{"formula": "gaseous CoO", "case": "name: cobalt monoxide", "xc": "CCSD(T)//ωB97X-D3(BJ)", "remark": "not checked against measurements", "vertical ionization energy [eV]": 8.69, "IE_ad [eV]": 8.69, "E(neutral) − E(anion) with both at the neutral equilibrium geometry [eV]": 1.52}
{"formula": "gaseous BMe(OH)2", "case": "name: dihydroxy(methyl)borane", "xc": "PBE0-D3(BJ)//ωB97X-D3(BJ)", "remark": "not checked against measurements", "vertical ionization energy [eV]": 11.60, "IE_ad [eV]": 10.38}
{"formula": "gaseous GeHFCl", "case": "name: chlorofluorogermyl radical", "xc": "B2GP-PLYP-D3(BJ)//ωB97X-D3(BJ)", "remark": "not checked against measurements", "vertical ionization energy [eV]": 9.65, "IE_ad [eV]": 8.48, "E(neutral) − E(anion) with both at the neutral equilibrium geometry [eV]": 1.99, "adiabatic electron affinity [eV]": 2.80, "VDE (anion) [eV]": 3.37}
{"formula": "gaseous ReOBr", "case": "name: bromooxorhenium", "xc": "ωB97M-V//ωB97X-D3(BJ)", "remark": "not checked against measurements", "vertical ionization energy [eV]": 8.98, "IE_ad [eV]": 8.93, "E(neutral) − E(anion) with both at the neutral equilibrium geometry [eV]": 1.83, "adiabatic electron affinity [eV]": 2.16, "VDE (anion) [eV]": 2.34}
{"formula": "gaseous TeO2F2", "case": "name: difluorodioxotellurium", "xc": "CCSD(T)//ωB97X-D3(BJ)", "remark": "not checked against measurements", "vertical ionization energy [eV]": 12.81, "IE_ad [eV]": 12.21, "E(neutral) − E(anion) with both at the neutral equilibrium geometry [eV]": 1.85, "VDE (anion) [eV]": 4.75}
{"formula": "gaseous B(SiH3)3", "case": "name: tris(silyl)borane", "xc": "ωB97M-V//ωB97X-D3(BJ)", "remark": "not checked against measurements", "vertical ionization energy [eV]": 9.91, "adiabatic ionization potential with rearrangement of the cation [eV]": 8.63, "E(neutral) − E(anion) with both at the neutral equilibrium geometry [eV]": 1.53, "adiabatic electron affinity [eV]": 1.94, "VDE (anion) [eV]": 2.27}
{"formula": "gaseous Fe(C4H6)(CO)3", "case": "name: (butadiene)tricarbonyliron", "xc": "B2GP-PLYP-D3(BJ)//ωB97X-D3(BJ)", "remark": "not checked against measurements", "vertical ionization energy [eV]": 8.83, "IE_ad [eV]": 8.40}
{"formula": "gaseous RuEt", "case": "name: ethylruthenium", "xc": "B2GP-PLYP-D3(BJ)//ωB97X-D3(BJ)", "remark": "not checked against measurements; a species has a lower, rearranged form", "vertical ionization energy [eV]": 7.26, "adiabatic ionization potential with rearrangement of the cation [eV]": 6.72, "E(neutral) − E(anion) with both at the neutral equilibrium geometry [eV]": 0.54, "adiabatic electron affinity [eV]": 0.56}
{"formula": "gaseous Ga(tBu)2", "case": "name: bis(tert-butyl)gallium", "xc": "r2SCAN-D4//ωB97X-D3(BJ)", "remark": "not checked against measurements", "vertical ionization energy [eV]": 6.39, "IE_ad [eV]": 5.59, "E(neutral) − E(anion) with both at the neutral equilibrium geometry [eV]": 0.68, "adiabatic electron affinity [eV]": 1.09, "VDE (anion) [eV]": 1.35}
{"formula": "gaseous SiH3(CH2Ph)", "case": "name: (benzyl)silane", "xc": "B2GP-PLYP-D3(BJ)//ωB97X-D3(BJ)", "remark": "not checked against measurements", "vertical ionization energy [eV]": 8.69, "IE_ad [eV]": 8.38}
{"formula": "gaseous TiCp(NH2)3", "case": "name: triamido(cyclopentadienyl)titanium", "xc": "ωB97M-V//ωB97X-D3(BJ)", "remark": "not checked against measurements", "vertical ionization energy [eV]": 8.38, "adiabatic ionization potential with rearrangement of the cation [eV]": 7.62, "adiabatic electron affinity [eV]": 0.45, "VDE (anion) [eV]": 0.98}
{"formula": "gaseous Si(OH)(OEt)3", "case": "name: triethoxy(hydroxy)silane", "xc": "PBE0-D3(BJ)//ωB97X-D3(BJ)", "remark": "not checked against measurements", "vertical ionization energy [eV]": 9.66, "IE_ad [eV]": 9.19}
{"formula": "gaseous TaCl4(NEt2)", "case": "name: tetrachloro(diethylamido)tantalum", "xc": "B2GP-PLYP-D3(BJ)//ωB97X-D3(BJ)", "remark": "not checked against measurements", "vertical ionization energy [eV]": 9.61, "E(neutral) − E(anion) with both at the neutral equilibrium geometry [eV]": 1.53, "adiabatic electron affinity [eV]": 1.84, "VDE (anion) [eV]": 2.19}
{"formula": "gaseous RhH(PF3)3", "case": "name: hydridotris(trifluorophosphine)rhodium", "xc": "r2SCAN-D4//ωB97X-D3(BJ)", "remark": "not checked against measurements", "vertical ionization energy [eV]": 8.78, "IE_ad [eV]": 8.36, "E(neutral) − E(anion) with both at the neutral equilibrium geometry [eV]": 1.11, "adiabatic electron affinity [eV]": 2.12, "VDE (anion) [eV]": 3.08}
{"formula": "gaseous YOF", "case": "name: fluorooxoyttrium", "xc": "CCSD(T)//ωB97X-D3(BJ)", "remark": "not checked against measurements", "vertical ionization energy [eV]": 9.18, "IE_ad [eV]": 8.64, "E(neutral) − E(anion) with both at the neutral equilibrium geometry [eV]": 1.19, "adiabatic electron affinity [eV]": 1.28, "VDE (anion) [eV]": 1.31}
{"formula": "gaseous ScCl2", "case": "name: scandium dichloride", "xc": "PBE0-D3(BJ)//ωB97X-D3(BJ)", "remark": "not checked against measurements", "vertical ionization energy [eV]": 7.65, "IE_ad [eV]": 7.01, "adiabatic electron affinity [eV]": 1.50}